With r²SCAN, we obtain for a neutral Cu monovacancy (V_Cu) in Al₂CuSi₂O₇F₂ (space group Pnma) (copper chemical potential at its upper limit) an E_form of 4.9 eV.
With r2SCAN with HSE06 band edges, we obtain for the N self-interstitial (Nᵢ) in Hf₂CN₄ (space group P3̄m1) (remark: further charges may be stable) a number of unpaired electrons in the +3 charge state of 0.00, a number of unpaired electrons in the +2 charge state of 1, a number of unpaired electrons in the +1 charge state of 0.00, a number of unpaired electrons in the -1 charge state of 0.00, a number of unpaired electrons in the -2 charge state of 1 and a number of unpaired electrons in the -3 charge state of 0.00.
With r2SCAN with HSE06 band edges, we obtain for F on O's site in Sr4Ta2O9 (space group P63/m) (site 12i at 0.08 0.35 0.6) a full width at half maximum of the emission band at 300 K for hole capture at charge 0 of 0.75 eV.
Calculations on CaSr₂N (space group Immm) with r2SCAN+rVV10 yield a saturation magnetization of 0.041 T and a spin polarization at the Fermi level of 7 %.
With HSE, we obtain for a vacancy of O next to a vacancy of O in rhombohedral LaAlO3 (space group R-3c) an association energy for V_O⁺² + V_O⁺² → (V_O-V_O)⁺⁴ (positive means attraction) of -0.19 eV, an association energy for V_O⁺¹ + V_O⁺¹ → (V_O-V_O)⁺² (positive means attraction) of 0.06 eV, an association energy for V_O⁰ + V_O⁺¹ → (V_O-V_O)⁺¹ (positive means attraction) of 0.33 eV and an association energy for V_O⁰ + V_O⁰ → (V_O-V_O)⁰ (positive means attraction) of 0.30 eV.
With r2SCAN with HSE06 band edges, we obtain for Hf on Nd's site in Nd(IO3)3 (space group P21/c) (remark: 4f levels left out) a (+1/-1) CTL above the VBM of 3.12 eV and a (+1/-1) CTL below the CBM of 1.79 eV.
With HSE, we obtain for the vacancy–Mg complex (V_In–Mg_In) in indium(III) phosphide (remark: Mg_In–v_In can rearrange into a lower defect) a metastable (-1/-2) CTL above the VBM of 0.92 eV, a metastable (-1/-2) CTL below the CBM of 0.43 eV, a metastable (-2/-3) CTL above the VBM of 0.90 eV and a metastable (-2/-3) CTL below the CBM of 0.45 eV.
With HSE, we obtain for a substitutionally disordered alloy of GaAs₀.₈₉₁P₀.₁₀₉ (space group F4̄3m) a calculated E_g (with SOC) of 1.40 eV and a calculated band gap bowing parameter of 0.15 eV.
Calculations on interstitial H in SrSb2F12 (space group P-1) with r2SCAN+rVV10 with HSE06 band edges (remark: further charges may be stable) yield an E_ZPL (hole capture, initial charge -1) of 5.07 eV, a d_FC (hole capture, initial charge state -1) of 1.76 eV, an avg. phonon energy (h⁺ capture at q = -1) of 47 meV, a Huang–Rhys factor S (lower bound, hole capture, q = -1) of 37.7, a classical activation energy for non-radiative capture of a hole by the defect with charge -1 of 1.55 eV and a peak emission energy E_em for hole capture at charge -1 (if radiative) of 3.31 eV.
Calculations on an interstitial H atom (Hᵢ) in SnAl₄Se₇ (space group Pc) with DD-RSH-CAM yield a (+1/-1) CTL above the VBM of 2.06 eV and a (+1/-1) CTL below the CBM of 1.58 eV.
Calculations on Ga₂Sc₆O (1 0 0) (space group Fm3̄m) (Sc₂Ga₂-terminated, with Sc₄O beneath) with r²SCAN yield a work function Φ of 3.1 eV.
Calculations on C on O's site next to C on O's site in bixbyite In2O3 (space group Ia-3) with HSE (remark: C_O–C_O(+8) is lower with its parts further apart; C_O–C_O(+8) may not be converged; C_O–C_O(+6) may not be converged; a level of C_O–C_O may be missing) yield a (+8/+6) CTL above the VBM of 0.35 eV and a (+8/+6) CTL below the CBM of 2.25 eV.